First-principles data

When thortveitite (Sc2Si2O7) (space group C2/m, monoclinic) is calculated with GW (G0W0 from r2SCAN), the calculated widest band gap in the vicinity of the Fermi level is 7.455 eV and the calculated HOMO-LUMO gap is 7.455 eV.

We ran DFT (PBEsol) on Al replacing Ge in Sc5Ge3 (space group P6_3/mcm, hexagonal) (1-in-12 replacement) and found that its density of states within about 0.4 eV of the Fermi energy is 0.700 states/eV per atom.

When a neutral Zr vacancy in ZrPd2Si2 (space group I4/mmm, tetragonal) (25-atom cell, chemical potentials of the pure elements) is calculated with SCAN (remark: doubtful: it includes the strain energy of another functional's geometry), the formation enthalpy is 3.63 eV.

When a neutral Cd vacancy in Cd2Hg5Te7 (space group I-4m2) (28-atom cell, from the pure elements) is calculated with HSE06 hybrid DFT (remark: doubtful: it includes the strain energy of another functional's geometry), the formation enthalpy is 3.29 eV.

We ran r2SCAN meta-GGA on Al substituting for Ga in Zr2InGa2 (space group P4/mbm) (1 in 12) and found that its substitution energy E_sub is 0.34 eV.

When the (110) Nb3Cu2 surface (space group I4/mmm, tetragonal) (9.2-Å-thick slab) is calculated with r2SCAN meta-GGA, the WF is 4.62 eV.

When the (110) FeCr2Se4 surface (space group C2/m, monoclinic) (10.2-Å-thick slab) is calculated with DFT-LDA, the density of states within about 0.2 eV of the Fermi energy is 0.906 states/eV per atom, the degree of spin polarisation around E_F is -15.92 % and the max. atomic spin moment m_s is 3.078 μB.

We ran r2SCAN meta-GGA on a neutral Sc vacancy (site 1 of 3) in Sc3As2 (space group Pnma, orthorhombic) (simulation box of 40 atoms) and found that its density of states within about 0.4 eV of the Fermi energy is 0.753 states/eV per atom.

When CoIn2Te4 (space group C2, monoclinic) is calculated with r2SCAN meta-GGA, the max. atomic spin moment m_s is 2.330 μB.

When Lu2SiCl2 (space group C2/m) is calculated with rev-vdW-DF2, the average volume per atom is 24.3 A^3/atom.

When NbWCr2 (space group P4/mmm, tetragonal) is calculated with r2SCAN+rVV10, the density of states within about 0.4 eV of the Fermi energy is 0.616 states/eV per atom.

When Mg3Sc4Hf (space group P4/mmm, tetragonal) is calculated with PET-MAD-S 1.6 (machine-learned potential), the min. optical phonon freq. at Γ (imag. as negative) is 56.85 cm^-1.